DFT results

We ran r²SCAN on the Σ41 (540)[001] symmetric tilt grain boundary in rock-salt TiN (remark: a lower structure may exist) and found that its smallest distance between two N atoms is 2.65 Å, its nearest-neighbor N-Ti distance (shortest) is 1.94 Å and its smallest distance between two Ti atoms is 2.73 Å. When the Σ3 (110) twist grain boundary in rock-salt ZrN is calculated with r²SCAN, the smallest distance between two N atoms is 3.01 Å, the nearest-neighbor N-Zr distance (shortest) is 2.13 Å and the smallest distance between two Zr atoms is 3.10 Å.